crystal, symmetry, system, theory, result, measured
tetragonal Co2 Ir1 Ti1, P4/mmm, at the lattice parameters of TiIrPt2, rMS-RPBEl, theoretical E_gap 0.00 eV, -
orthorhombic Ag2 Al3 Cu1, Cmmm, -, GGA-PBEsol, volume 15.2 Å3/atom, -
zinc blende ZnS, -, -, r2SCAN+D3(BJ)-ATM, mean clamped-ion dielectric constant 5.432; static refractive index n(0) averaged over directions 2.331; optical anisotropy Δn (n_e − n_o) 0.000, "electronic permittivity 5.07 (zincblende), refractive index 2.37 (sphalerite, at 589 nm, mineral); ZnS (wurtzite, P63mc): size of the birefringence 0.02"
hexagonal C1 Ta2 V1, P6_3/mmc, -, SevenNet-0 (machine-learned potential), ΔH_f -0.29 eV per atom, -
Pt4S2Se5Te, P3m1, "+1.5% biaxial strain in the (0001) plane, other dimensions held", optB88-vdW, density of states within about 0.4 eV of the Fermi energy 0.277 states/eV per atom, -
trigonal Ba1 Br6 La1 Na1, P3, -, HSE, lattice parameter a 8.185 Å; unit-cell edge length c 4.802 Å; calculated density 4.641 g cm⁻³; mean nearest-neighbor separation 3.120 Å, -
tetragonal Al1 Ni2 Ti1, I4/mmm, -, HSE, density of states within about 0.4 eV of the Fermi energy 0.554 states/eV per atom, -
hexagonal Ba1 Ga1 Pt1, P-6m2, -, BLYP, softest optical mode frequency at q = 0 (negative if unstable) 52.39 cm-1, -